Calculated properties

monoclinic HfO2, complex of a substitutional niobium impurity at the hafnium site and the nitrogen interstitial, charge -1, spin 1/2, about C1 symmetry, nucleus: Nb with 7 O at 2.00 to 2.33 Å and 1 N at 2.10 Å, part of the defect and with the most spin by hybrid DFT (HSE06) (remark: transition-metal guests' couplings missed their lab check; this charge is never the stable one; the orbital term is left out, and may be large) -> dipolar ⁹³Nb hyperfine coupling T (A∥ = A_iso + 2T) -91.1 MHz
gas-phase dissociative ionization e⁻ + Cu(acac)(C2Me2) → Cu(C2Me2)⁺ + acac + 2 e⁻, C2Me2: 2-butyne, acac: acetylacetonato by r2SCAN-D4//ωB97X-D3(BJ) (remark: not checked against measurements) -> minimum energy thermochemically required for the reaction at 0 K 10.66 eV
the aqueous oxidation of the Ge-Si bond of Ge(SiH3)3-SiH3 (a cluster model of SiGe) by H2O2 with HF, 3 further explicit waters, etchant at 1 mol/L, its parts already together, an alternative to the lowest path found, one-step oxidation by LC-ωPBE-D3(BJ)/SMD//B3LYP-D4 (remark: this method missed its lab check; ωB97M-V's barriers for Ge and SiGe are far above those from measured etch rates) -> effective activation Gibbs energy at 25 °C (maximum rise above the lowest preceding minimum, reactants included) 144.9 kJ/mol
SiO2/Si0.75Ge0.25(110) interface with the Si0.75Ge0.25 strained to Si, Si dangling bond (backed by three Si, a centre of the Pb family) near the interface, 0.9 Å into the Si0.75Ge0.25 from interface 1, total charge +1, reaction: Si-H → bare Si + H in a nearby bond by HISS + transition-state theory with a kT/h prefactor (remark: one path at one site in one model; the same calculation in HSE06 missed its lab check) -> zero-point-corrected log10 of the reverse reaction rate in s⁻¹ at 125 °C 2.5, zero-point-corrected log10 of the reverse reaction rate in s⁻¹ at 400 °C 7.0
AlN(0001) surface with three F atoms per four surface Al atoms, surface Al atom (bonded to 3 N, and to O of the adsorbate; 1.7 Å below the adsorbate-free surface's top heavy atom) beside intact adsorbed MeOH, surface coverage 1.00 nm⁻² by PBEsol ΔSCF on r2SCAN+rVV10 geometries (remark: its lab check passed, but had no case like this; the slab has an unscreened polarization field; the slab's own field lowers the top's lines by roughly 0.55 eV against the substrate's; its calibration, in a metal, may not carry over; a bond of the surface opens) -> binding energy E_b of the aluminum 2p3/2 level with respect to the vacuum level of the surface without adsorbates (calibrated to one measured line) 80.20 eV
α-Al2O3 (space group R-3c), Ca on Al's site next to Ge on Al's site, charge 0, atom: O with 2 Al at 1.84 to 1.89 Å, 1 Ge at 1.92 Å and 1 Ca at 2.33 Å, 1.9 Å from the defect by r2SCAN ΔSCF (remark: such values missed their lab check) -> O 1s BE shift vs. pristine crystal -0.16 eV, initial-state component of the oxygen 1s XPS chemical shift, referenced to the defect-free host 0.12 eV, core-hole screening component of the oxygen 1s XPS chemical shift vs. the defect-free crystal -0.28 eV
antipolar o-Hf0.5Zr0.5O2 (Pbca) with 6.25% of cation sites occupied by Sr and 12.5% by Ta, fully relaxed Hf13Zr13Ta4Sr2O64 supercell, one special quasi-random structure by r2SCAN+rVV10 -> average volume per cation 33.55 Å³
AcOH-assisted H₂O cleavage of the Si-N bond of SiF3-N(SiH3)2 in water (Si₃N₄ cluster model), 1 M etchant, 3 more waters treated explicitly, associative channel by r2SCAN-D4/SMD//B3LYP-D4 (remark: this method missed its lab check) -> Gibbs free energy of association of the separated reactants into the reactant complex at 25 °C 26.5 kJ/mol, ΔG‡(TS1) vs. separated reactants (Si–O formation, 25 °C) 35.8 kJ/mol, ΔG(INT1, adduct) at 25 °C relative to separated reactants -1.0 kJ/mol, G_rel of intermediate 2 (adduct, 25 °C, reference: reactants at infinite separation) 1.0 kJ/mol, Gibbs energy ΔG of transition state 3 (hydrogen transfer step) with respect to infinitely separated reactants at 25 °C 15.0 kJ/mol, free energy of adduct intermediate IM3 with respect to the isolated reactants at 25 °C 4.7 kJ/mol
the aqueous cleavage of the Ge-Si bond of Ge(SiH3)(OH)2-SiH3 (a cluster model of SiGe) by OH⁻, 4 further explicit waters, etchant at 1 mol/L, associative path by ωB97M-V/SMD//B3LYP-D4 (remark: this method missed its lab check) -> ΔG(separated reactants → product complex) at 25 °C -19.9 kJ/mol
Al4Sb3As (space group P-43m), interstitial B, an ordered alloy by hybrid DFT (HSE06) (remark: a lower state may be missing; a charge may not be stable; this method missed its lab check on levels) -> emission bandwidth at 300 K for hole capture by a center of charge 0 0.37 eV
bare diamond(100), with symmetric dimers (2×1), surface C atom (bonded to 3 C, and to Cl of the adsorbate; 0.1 Å above the adsorbate-free surface's top heavy atom) beside intact adsorbed MoO2Cl2, coverage 0.99 per nm² by HSE06 ΔSCF on r2SCAN+rVV10 geometries (remark: its lab check passed, but had no case like this; partly dissociated, with a bond stretched by over 18%) -> binding energy E_b of the carbon 1s level with respect to the vacuum level of the surface without adsorbates (calibrated to one measured line) 291.99 eV, C 1s binding energy shift relative to the substrate peak 0.99 eV
the reaction SiH4* → SiH3* + H* on Ni/Si-terminated NiSi(111) precovered with 1.9 (EtCp) per nm², 1.54 nm² cell by rev-vdW-DF2 (remark: the saddle has no imaginary mode on a rigid slab) -> Si–H distance in the transition state, breaking bond 1.60 Å, Bader charge on the adsorbate in the transition state (net) -0.02 e, ZPE difference between transition state and initial state -0.01 eV
H2 adsorbed on Al/Rh-terminated RhAl(110) precovered with 15.8 Al per nm², 1.01 nm² cell by RPBE//rev-vdW-DF2 (remark: the same calculation in rev-vdW-DF2 missed its lab check on clean surfaces) -> adsorption energy ΔE_ads (exothermic negative) 0.02 eV
normal In-O bond in the near-interface region of Al2O3 on cation-terminated In0.5Ga0.5As(001), 0.5 Å into the amorphous Al2O3 from interface 1, the upper cation-terminated (001) face of In0.5Ga0.5As against Al2O3, total charge 0, reaction: among the atoms of In-O + HF, a step that breaks In-O and F-H and forms O-H by hybrid DFT (HSE06) (remark: one path at one site in one model; not checked against measurements) -> relative energy of the initial state (zero: separated neutral site and HF gas molecule) 0.73 eV, formation energy of the final state from the neutral site and gas-phase HF -0.38 eV
cubic Y2O3, complex of a substitutional germanium impurity at the yttrium site and a substitutional zirconium impurity at the yttrium site, charge state -2, Y site with 6 O neighbours at 2.25–2.33 Å and Y site with 6 O neighbours at 2.28 Å by DFT (r2SCAN) (remark: such values missed their lab check, which had only other elements) -> Y 3d binding-energy shift from the defect-free crystal in the initial-state approximation (average of 2 atoms 2.9 Å from the defect center) -0.27 eV, Y 3d initial-state CLS (binding-energy scale, perfect-crystal reference) of one atom at a distance of 3.2 Å from the defect centre -0.62 eV, Y 3d initial-state CLS (binding-energy scale, perfect-crystal reference) of one atom at a distance of 3.9 Å from the defect centre -0.61 eV, Y 3d initial-state CLS (binding-energy scale, perfect-crystal reference) of one atom at a distance of 4.4 Å from the defect centre -0.81 eV, Y 3d initial-state CLS (binding-energy scale, perfect-crystal reference) of one atom at a distance of 4.8 Å from the defect centre -0.60 eV, Y 3d initial-state CLS (binding-energy scale, perfect-crystal reference) of one atom at a distance of 5.4 Å from the defect centre -0.62 eV
aqueous conversion of [Cu(C9H6NO)(H2O)] (distorted T-shaped, singlet, ligand bound by 1 phenolic O and 1 ring N) to [Cu(C9H7NO)(OH)] (T-shaped, singlet, ligand bound by 1 phenolic OH and 1 ring N, protonated at coordinated phenolic O), balanced by liquid water; ligand, in any protonation state: 8-hydroxyquinolinate by r2SCAN-D4/SMD//B3LYP-D4 with no outer waters (remark: not checked against measurements) -> standard Gibbs free energy change at 25 °C 10.0 kJ/mol
amorphous 1:1:2 indium-gallium-zinc oxide, O atom (bonded to 1 Ga and 2 Zn; 2.92 Å from the defect) at an O vacancy (charge +2; the missing O was bonded to 1 Ga and 2 Zn; nearest metals Zn at 2.4 Å, Zn at 2.5 Å, Ga at 3.0 Å, Zn at 3.1 Å and Ga at 3.3 Å) by DFT (r2SCAN) (remark: not checked against measurements; a learned potential made the glass; without the cell's charged background, about 0.2 eV higher per unit of positive charge; with the core hole its sign may differ) -> O 1s BE shift (initial state only) vs. mean O BE of the defect-free film -0.03 eV, initial-state contribution to the O 1s binding energy shift, referenced to the same atom with no defect present 0.27 eV
H3PO4-induced splitting of Y(OH)F(H2O)-OY(OH)2(H2O) (Y2O3 model cluster) at its Y–O bond under aqueous conditions, 3 additional explicit water molecules, 1 M etchant, pathway in which the metal first binds the incoming group by LC-ωPBE-D3(BJ)/SMD//B3LYP-D4 (remark: this method missed its lab check; includes the metal's uptake of water; the metal may hold too few waters; forms with a further bridge, which can be much lower, were left out) -> Gibbs free energy of association of the separated reactants into the reactant complex at 25 °C -140.8 kJ/mol, ΔG‡(TS1) vs. separated reactants (Y–O formation, 25 °C) -132.3 kJ/mol, ΔG for forming the first intermediate, with the bond unbroken and a new non-water ligand on the metal, from the separate reactants at 25 °C -172.2 kJ/mol, free energy of the second transition state (formation of the Y–O bond) relative to the isolated reactants at 25 °C -162.0 kJ/mol
SiH3N(CH3)2_ad → SiH2N(CH3)2_ad + H_ad on the (010) facet of ScSi terminated by both Sc and Si (axis lengths c < a < b) by harmonic transition-state theory on RPBE//rev-vdW-DF2 (remark: no saddle, as the path falls straight to the products) -> log10 of the rate constant of the forward reaction in s⁻¹ at 200 °C 13.0, log10 of the rate constant of the forward reaction in s⁻¹ at 300 °C 13.1, log10 of the rate constant of the forward reaction in s⁻¹ at 400 °C 13.1, log10 of the backward rate constant in site⁻¹ s⁻¹ at 300 °C and unit coverages 8.4, log10 of the fraction of gas-phase collisions with the surface that lead to reaction at 300 °C -0.6
amorphous SiO2 with 4.1 × 10¹⁴ OH groups/cm², reaction O-H* + O-BF2* → (O)2BF* + HF (later ligand exchange; following O-H* + BF3 → O-BF2* + HF; the grafted B is bonded to one O and one OH of the surface), periodic cell with a 1.45 nm² cross section by HSE06-D3(BJ)//r2SCAN+rVV10 (remark: one patch of a glass that a learned potential made) -> energy of the slab's lowest unoccupied state relative to the vacuum level after reaction and removal of any gas-phase product -1.62 eV
2×1 reconstruction of clean Si0.75Ge0.25(001), band of the rock of SiH2 bonded to two Si (mixed with the motion of the slab's own bonds; torsion of SiH2 bonded to Si; the lower in wavenumber of 2 such; one mode per cell) at the reacting site after the step Si2H6(g) → Si2H5* + H* (at the two atoms of one dimer (bare Si and bare Si)), lateral cell size 2.4 nm² by r2SCAN+rVV10 (remark: not checked against measurements; the product may have lower forms; less sure, as it couples to atoms that were held) -> out-of-plane IR intensity per cell 0.5 km/mol
N diffusion along the coincidence interface of Cu(111) with bcc Ta(110), 14:10 surface unit cells, twist angle 10.2°, in-plane strain in Ta of 3.1% and -2.7% by RPBE (remark: the same calculation in r2SCAN missed its lab check; an idealized interface; the defect probably lies lower away from the interface) -> interstitial N migration energy along [-101] 1.37 eV, interstitial N migration energy along [1-21] 1.37 eV
β-Ga2O3 (C2/m) with Te on 4.17% of the Ga sites (1.6×10²¹ cm⁻³), periodic array of neutral dopants, site beside 6 O, at the undoped r2SCAN lattice, site symmetry m, no spin-orbit coupling by HSE06 on r2SCAN geometries (remark: not checked against measurements; another form is close in energy, and other methods may prefer it) -> theoretical mean height above the valence band edge of the minority-spin impurity band in the forbidden gap 1.58 eV, theoretical offset from the valence band maximum to the lower edge of the minority-spin in-gap dopant band 1.32 eV, theoretical upper edge of the minority-spin impurity band in the gap, measured from the valence band maximum 1.67 eV, occupation of the minority-spin impurity band in the band gap 100 %, projection of the spin-down (minority) in-gap impurity band onto the Te atom 27 %, contribution of the atoms neighboring Te to the minority-spin in-gap impurity band 60 %
amorphous In-Ga oxide (In:Ga = 1:5), Ga atom (with a share of the trapped electrons; neighbours O at 1.90, 1.91 and 1.95 Å; nearest metal Ga at 2.50 Å; 1.36 Å from the defect) at an O vacancy (charge 0; the missing O was bonded to 3 Ga; nearest metals Ga at 1.4 Å, Ga at 1.8 Å, Ga at 2.2 Å, Ga at 3.4 Å and Ga at 3.4 Å) by HSE06 on r2SCAN geometries (remark: such values missed their lab check; a learned potential made the glass) -> C_Q (e²qQ/h) of ⁷¹Ga -23.8 MHz, electric field gradient asymmetry parameter 0.69